Calculated properties

Formula	Symmetry	Case	Theory	Remark	Result
diamond (carbon)	-	Rh substitutional, spin-1/2 defect with charge 0 in a roughly C_3v configuration	r2SCAN on HSE06 geometries	-	sum of C atomic spin populations 0.73 electrons; sum of Rh atomic spin populations 0.27 electrons
α-quartz SiO2(10-10) with 7.6 vicinal silanols per nm²	-	etch step (*O)3Si(OH) + HF(g) → (*O)2SiF(OH) + *OH (HF breaking the Si-O back bond, with a neighbouring group of the surface as the proton's relay), 1.31 nm² cell	RPBE//r2SCAN+rVV10	r2SCAN+rVV10 missed its lab check on barriers	reaction barrier measured from the adsorbed initial state 2.80 eV; transition-state energy minus the sum of the isolated reactant energies 2.49 eV; reverse barrier 2.31 eV
a-In–Ga–Zn–O with cation ratio In:Ga:Zn = 4:2:3	-	Zn atom (neighbours O at 1.88, 1.90, 2.14 and 2.16 Å; nearest metal Ga at 2.85 Å; 5.14 Å from the defect) at an O vacancy holding one H (charge 0; as H on metal; the missing O was bonded to 3 In; nearest metals In at 2.1 Å, In at 2.2 Å, In at 2.3 Å, Ga at 3.0 Å and Zn at 3.4 Å)	LAK on r2SCAN geometries	a learned potential made the glass; it may ionize in a larger cell; this form is never the stable one in HSE06	s-orbital spin population in the atom's PAW sphere 0.002 electrons; spin-up minus spin-down p occupancy of the atom's PAW sphere 0.002 electrons; d contribution to the atomic spin moment inside the PAW sphere 0.005 electrons
zinc blende ZnS	-	Br_i migration, path: the lowest for long-range travel, charge +1	DFT-HSE06	not checked against measurements	diffusion barrier 0.87 eV; migration volume (positive if pressure raises the barrier) -1.4 Å³; strain derivative of the migration barrier for biaxial strain in the (001) plane (tensile positive), minimum over orientations -25 meV/%; strain derivative of the migration barrier for biaxial strain in the (001) plane (tensile positive), maximum over orientations 67 meV/%; (∂Em/∂ε)_min over orientations, uniaxial stress along [110], tension positive -15 meV/%; upper limit over orientations of the slope of hopping barrier versus tensile strain, uniaxial loading along [110] 40 meV/%
single MoS2 sheet	-	one impact of a neutral 5 eV F atom, along the surface normal, aim point offset 0.1 Å from the uppermost Mo atom, line of flight 1.77 Å from a top-layer S and 1.80 Å from a second top-layer S, substrate at 0 K, depths positive below the host's highest atom, negative above	r2SCAN molecular dynamics	one trajectory, not a mean	projectile dNN (t = 1.2 fs) 3.28 angstrom; projectile dNN (t = 9.6 fs) 2.77 angstrom; projectile dNN (t = 18.1 fs) 2.31 angstrom; projectile dNN (t = 27.3 fs) 1.93 angstrom; projectile dNN (t = 48.3 fs) 1.90 angstrom; projectile dNN (t = 81 fs) 2.15 angstrom
gaseous NiF3	-	name: nickel trifluoride	binary-encounter-Bethe (BEB) theory on G0W0 levels//ωB97X-D3(BJ)	not checked against measurements	ionization rate constant Kiz for Maxwellian electrons at Te = 2 eV 1.9e-17 m³/s; ionization rate constant Kiz for Maxwellian electrons at Te = 3 eV 3.2e-16 m³/s; ionization rate constant Kiz for Maxwellian electrons at Te = 5 eV 3.6e-15 m³/s; ionization rate constant Kiz for Maxwellian electrons at Te = 10 eV 2.8e-14 m³/s
wurtzite ZnO	P63mc	Si on Zn's site next to interstitial H, net spin 1 μB at charge +2 and 0 μB at charge +1	DD-r2SCAN + one-dimensional multiphonon theory with HSE06 coupling	one charge is never the lowest (negative U); the pair isn't bound at some charges; near or past the s-wave limit, so it only shows fast capture; such values missed their lab check badly, and real capture can be far faster	electron trapping cross-section at room temperature, direct multiphonon mechanism, trap charge +2 before capture 1.8e-12 cm²
hydroxylated rutile SnO2(110), with 4.7 terminal OH and 4.7 bridging OH per nm²	-	reaction O-H* + SiH3(NiPr2) → O-SiH3* + HNiPr2 (first ligand exchange), 1.29 nm² cell	HSE06-D3(BJ)//r2SCAN+rVV10	r2SCAN+rVV10 missed its lab check on barriers; a higher saddle may lie on the way; a lower path may exist; other bonds change too; sensitive to the slab's thickness; the by-product is still bonded	ΔE‡_rev (adsorbed products) 0.22 eV
a-In–Ga–Zn–O with cation ratio In:Ga:Zn = 2:1:3	-	Zn atom (bonded to 5 O; 2.41 Å from the defect) at interstitial H (charge +1; as a hydroxyl; nearest metals Zn at 2.2 Å, Zn at 2.4 Å, Zn at 2.4 Å, Zn at 2.5 Å and Zn at 3.2 Å)	LAK on r2SCAN geometries	such values missed their lab check; a learned potential made the glass; includes a lasting rearrangement of the glass	⁶⁷Zn NMR quadrupolar coupling parameter C_Q -20.8 MHz
zinc blende ZnS doped with 8.33% Mg on the cation sites	-	unstressed, disorder represented by a single Zn44Mg4S48 quasirandom cell	r2SCAN+rVV10	not checked against measurements	a-axis lattice parameter 5.392 angstrom
Σ9(221)[1-10] STGB in CsCl-type NiAl with Mg substituted for Ni	-	1.35 solute atoms/nm²	PBEsol + Landauer transport	the same calculation in r2SCAN missed its lab check on pure metals' clean boundaries; a lower structure may exist; may not be converged	ΔRA relative to the clean boundary -0.040 fΩ m²; resistance-area product 1.02 fΩ m²; mean electron reflection probability 52.0 %; Landauer conductance per unit cross-sectional area 0.5108 ×10¹⁵ S/m²
RhCl(CO)2* + Si* → Rh(CO)2* + SiCl* on Rh(100)	-	-	optB88-vdW//rev-vdW-DF2	this method puts whole depositions too far uphill	energy change of the surface reaction, each species adsorbed on its own -0.28 eV
a Ge dangling bond (backed by two Ge and one O) near the interface of SiO2 on Ge(001)	-	0.6 Å into the Ge from interface 1, total charge 0, reaction: Ge• + H2 → Ge-H + H	DFT-r2SCAN	one path at one site in one model; not checked against measurements	ΔE of reaction, isolated reactants to isolated products 1.51 eV
TiAlN2	I41/amd	P migration by the interstitial mechanism, at rest P takes a site of N and pushes that atom out, at the highest saddle for diffusion in three dimensions, P next to 2 N and 1 Al and 1 Ti, host Al displaced off the lattice sites	DFT-r2SCAN	-	P LVM energy (lowest of 3 modes, fixed host) 35 meV; P vibrational energy ħω (middle of three modes, frozen host lattice) 40 meV; ħω_max of the three P modes (fixed host) 93 meV
free-standing monolayer h-BN with a 21.8° tilt boundary of pentagons and heptagons, with B-B bonds	-	N = 96 atoms in the sheet's supercell	r2SCAN+rVV10	-	calculated gap between the filled and empty levels at Γ 3.36 eV
Ti interstitial in a-HfSiO4	-	midgap Fermi level	r2SCAN+rVV10 on r2SCAN geometries	not checked against measurements; a learned potential made the glass	energetically favored charge state 3 e
gas-phase reaction MoH2Cp2 + Si(NH2)4 → MoH2(NH2)Cp + Si(NH2)3(cyclo[CHCHCHCHCH])	-	second reactant: a molecular model of an amino group; surface modeled: silicon nitride	PW6B95-D3(BJ)//ωB97X-D3(BJ)	not checked against measurements; the saddle lies below the separated products; another of the model's groups binds in the highest saddle, which may lie too low; a lower saddle may exist	activation enthalpy ΔH‡ at 298 K for the singlet pathway from isolated reactants 241.8 kJ mol⁻¹
H-covered Si(001)-(2×1) whose reaction site has one C atom directly underneath	-	reaction BH3(g) + H* → BH2* + H2(g) (exchange with a surface group; the two bonds swap partners) at a surface Si atom, surface cell area 2.36 nm²	r2SCAN+rVV10	not checked against measurements; a barrierless path may exist; a higher saddle may lie on the way; the saddle covers only a later part of the step; the saddle covers only part of the step; the saddle may be that of another motion	ΔE‡_rev (adsorbed products) 0.16 eV
holmium-doped Hf0.5Zr0.5O2 in the polar Pca2_1 phase, Ho on 6.25% of cation sites with compensating V_O on 1.56% of O sites	-	no applied stress, one quasirandom Hf15Zr15Ho2O63 supercell, single-domain homogeneous reversal, Pbcm-mediated, O crossing from one side of the cation planes to the other	HSE06 on r2SCAN+rVV10 geometries	4f levels left out	calculated VBM–CBM gap (at the transition state) 4.84 eV
non-crystalline In-Ga oxide of metal composition In:Ga = 3:1	-	In atom (bonded to 5 O; 3.93 Å from the defect) at two interstitial H from a split H2 (charge 0; as one H on metal and a hydroxyl; the metals nearest to either H are In at 1.9 Å, In at 2.4 Å, Ga at 2.4 Å, In at 2.5 Å and In at 2.9 Å)	DFT-r2SCAN	such values missed their lab check, which had only other elements; a learned potential made the glass	¹¹⁵In NMR quadrupolar coupling parameter C_Q 299 MHz; EFG tensor asymmetry 0.35
reaction Mo(CH2CHCH2)Cp(CO)2* → Mo(CH2CHCH2)(CO)2* + (Cp)* on Mo(321) precovered with 6.6 CO per nm²	-	1.67 nm² surface supercell	harmonic transition-state theory on r2SCAN+rVV10//rev-vdW-DF2	the same calculation in rev-vdW-DF2 missed its lab check on clean surfaces' barriers; an adsorbate's ring lies on the surface, and has nearly left its metal; the barrier may be far too high, as the path may not begin at the reactant's lowest pose; the path may rise further; only an estimate, as no saddle converged; may be too fast, as any rise to the separated fragments isn't counted	log10 k_fwd (s⁻¹) at 200 °C -16.7; log10 k_fwd (s⁻¹) at 300 °C -11.2; log10 k_fwd (s⁻¹) at 400 °C -7.4
the first transition state in the aqueous cleavage of the In-O bond of In(OH)2(H2O)-OIn(OH)2(H2O) (a cluster model of In2O3) by HF2⁻	-	3 further explicit waters, etchant at 1 mol/L, a path on which the metal first binds the new group; at this point: In-F forms and In-O breaks	ωB97M-V/SMD//B3LYP-D4	-	WBI(In–O_leaving) 0.40; IAO partial charge of the central In 1.57 e; partial charge on the leaving oxygen from intrinsic atomic orbital analysis -0.90 e; WBI(In–F, forming) 0.15
CCCH2CHC(O)O* + O* → CCCH2CC(O)O* + OH* on Ir(100)	-	-	r2SCAN+rVV10//rev-vdW-DF2	the same calculation in rev-vdW-DF2 missed its lab check	activation energy relative to the separately adsorbed reactants 1.42 eV
COOH(ads) on Ru(10-15) with an initial acetylacetonate coverage of 1.8 per nm²	-	1.69 nm² cell, acac: acetylacetonate	RPBE//rev-vdW-DF2	the same calculation in rev-vdW-DF2 missed its lab check on clean surfaces	E_form (ref. H2O(g), CH4(g), H2(g)) 1.47 eV